Q: What does B3LYP+D3(BJ) give for a bismuth-for-zinc substitution (Bi_Zn) (site 2 of 4) in rhombohedral MgZn4SSe4 [R3m, no. 160] (1 in 12)?
A: The computed widest band gap in the vicinity of the Fermi level is 1.506 eV, the computed occupied-unoccupied gap is 1.324 eV, the total spin magnetic moment of the cell is 1 μB and the largest single-site spin moment (m_max) is 0.242 μB.

Task: estimate the LDA result for orthorhombic Mn2FeO6 [Cmce, no. 64] (remark: not the ground state; doubtful).
Answer: D(E) averaged from about 0.4 eV below to about 0.4 eV above E_F 0.464 states/eV per atom and spin polarization near the Fermi level -78.05 %